Computed values

BaY2AgAu2In3 (Amm2) | r2SCAN | zz component of the Ba electric-field-gradient tensor in its principal axis system -7.29 ×10²¹ V/m² | Ba quadrupolar asymmetry parameter η_Q 0.74 | absolute value of eQV_zz/h at the barium nucleus 41.6 MHz | highest ν_NQR(Ba) 22.6 MHz | zz component of the Y electric-field-gradient tensor in its principal axis system 2.81 ×10²¹ V/m² | Y quadrupolar asymmetry parameter η_Q 0.29
CaMo2O4 (No. 63) | r²SCAN+U | zz component of the Ca electric-field-gradient tensor in its principal axis system 4.19 ×10²¹ V/m² | Ca quadrupolar asymmetry parameter η_Q 0.29 | absolute value of eQV_zz/h at the calcium nucleus 4.14 MHz | highest ν_NQR(Ca) 0.879 MHz | zz component of the Mo electric-field-gradient tensor in its principal axis system -8.62 ×10²¹ V/m² | Mo quadrupolar asymmetry parameter η_Q 0.12
VCuGaAl (No. 47) | r2SCAN | zz component of the V electric-field-gradient tensor in its principal axis system 1.39 ×10²¹ V/m² | V quadrupolar asymmetry parameter η_Q 0.57 | absolute value of eQV_zz/h at the vanadium nucleus 1.75 MHz | highest ν_NQR(V) 0.362 MHz | zz component of the Cu electric-field-gradient tensor in its principal axis system 4.42 ×10²¹ V/m² | Cu quadrupolar asymmetry parameter η_Q 0.23
Ti6MnIn2 (P-62m) | r2SCAN | zz component of the Mn electric-field-gradient tensor in its principal axis system 7.15 ×10²¹ V/m² | Mn quadrupolar asymmetry parameter η_Q 0.01 | absolute value of eQV_zz/h at the manganese nucleus 57.0 MHz | highest ν_NQR(Mn) 17.1 MHz | zz component of the In electric-field-gradient tensor in its principal axis system 17.1 ×10²¹ V/m² | In quadrupolar asymmetry parameter η_Q 0.05
Sc2Mo4Cu3C3 (No. 15) | r2SCAN | zz component of the Sc electric-field-gradient tensor in its principal axis system 3.70 ×10²¹ V/m² | Sc quadrupolar asymmetry parameter η_Q 0.29 | absolute value of eQV_zz/h at the scandium nucleus 19.7 MHz | highest ν_NQR(Sc) 4.18 MHz
Y3NiSn2 (Pnma) | r2SCAN | zz component of the Ni electric-field-gradient tensor in its principal axis system 5.74 ×10²¹ V/m² | Ni quadrupolar asymmetry parameter η_Q 0.44 | absolute value of eQV_zz/h at the nickel nucleus 22.5 MHz | highest ν_NQR(Ni) 11.6 MHz
NbFeRh14 (No. 123) | r2SCAN | zz component of the Nb electric-field-gradient tensor in its principal axis system -1.95 ×10²¹ V/m² | Nb quadrupolar asymmetry parameter η_Q 0.00 | absolute value of eQV_zz/h at the niobium nucleus 15.1 MHz | highest ν_NQR(Nb) 2.52 MHz | zz component of the Fe electric-field-gradient tensor in its principal axis system -0.71 ×10²¹ V/m² | Fe quadrupolar asymmetry parameter η_Q 0.00
La5Fe3Al2 (No. 199) | r2SCAN | zz component of the Fe electric-field-gradient tensor in its principal axis system 7.50 ×10²¹ V/m² | Fe quadrupolar asymmetry parameter η_Q 0.42 | zz component of the Al electric-field-gradient tensor in its principal axis system 1.86 ×10²¹ V/m² | Al quadrupolar asymmetry parameter η_Q 0.25 | absolute value of eQV_zz/h at the aluminum nucleus 6.61 MHz | highest ν_NQR(Al) 1.96 MHz
Y5Ga2Ge (No. 140) | r2SCAN | zz component of the Ga electric-field-gradient tensor in its principal axis system 5.03 ×10²¹ V/m² | Ga quadrupolar asymmetry parameter η_Q 0.82 | absolute value of eQV_zz/h at the gallium nucleus 20.8 MHz | highest ν_NQR(Ga) 11.5 MHz | zz component of the Ge electric-field-gradient tensor in its principal axis system 2.43 ×10²¹ V/m² | Ge quadrupolar asymmetry parameter η_Q 0.00
BaSrZnAl (No. 160) | r²SCAN+rVV10 | zz component of the Ba electric-field-gradient tensor in its principal axis system -4.18 ×10²¹ V/m² | Ba quadrupolar asymmetry parameter η_Q 0.00 | absolute value of eQV_zz/h at the barium nucleus 23.8 MHz | highest ν_NQR(Ba) 11.9 MHz | zz component of the Sr electric-field-gradient tensor in its principal axis system 1.60 ×10²¹ V/m² | Sr quadrupolar asymmetry parameter η_Q 0.00
C12H10B2N2O2 (No. 14) | r²SCAN+rVV10 | zz component of the B electric-field-gradient tensor in its principal axis system 2.68 ×10²¹ V/m² | B quadrupolar asymmetry parameter η_Q 0.91 | absolute value of eQV_zz/h at the boron nucleus 2.63 MHz | highest ν_NQR(B) 1.48 MHz | zz component of the O electric-field-gradient tensor in its principal axis system 12.8 ×10²¹ V/m² | O quadrupolar asymmetry parameter η_Q 0.08
Tl5OCl2F (No. 36) | r²SCAN+rVV10 | zz component of the O electric-field-gradient tensor in its principal axis system -2.60 ×10²¹ V/m² | O quadrupolar asymmetry parameter η_Q 0.06 | absolute value of eQV_zz/h at the oxygen nucleus 1.61 MHz | highest ν_NQR(O) 0.482 MHz | zz component of the F electric-field-gradient tensor in its principal axis system -1.60 ×10²¹ V/m² | F quadrupolar asymmetry parameter η_Q 0.01
CsNaZrSe3 (Cmcm) | r²SCAN+rVV10 | zz component of the Cs electric-field-gradient tensor in its principal axis system 8.03 ×10²¹ V/m² | Cs quadrupolar asymmetry parameter η_Q 0.24 | absolute value of eQV_zz/h at the cesium nucleus 0.666 MHz | highest ν_NQR(Cs) 0.142 MHz | zz component of the Na electric-field-gradient tensor in its principal axis system 0.24 ×10²¹ V/m² | Na quadrupolar asymmetry parameter η_Q 0.47
La3PdPt3 (No. 44) | r2SCAN | zz component of the Pd electric-field-gradient tensor in its principal axis system 12.0 ×10²¹ V/m² | Pd quadrupolar asymmetry parameter η_Q 0.52 | absolute value of eQV_zz/h at the palladium nucleus 192 MHz | highest ν_NQR(Pd) 54.9 MHz
KCdPaCl6 (P-31c) | r²SCAN+rVV10 | zz component of the Cl electric-field-gradient tensor in its principal axis system 5.54 ×10²¹ V/m² | Cl quadrupolar asymmetry parameter η_Q 0.56 | absolute value of eQV_zz/h at the chlorine nucleus 10.9 MHz | highest ν_NQR(Cl) 5.74 MHz
CaOsBr6 (No. 12) | r²SCAN+rVV10 | zz component of the Ca electric-field-gradient tensor in its principal axis system -1.99 ×10²¹ V/m² | Ca quadrupolar asymmetry parameter η_Q 0.09 | absolute value of eQV_zz/h at the calcium nucleus 1.96 MHz | highest ν_NQR(Ca) 0.420 MHz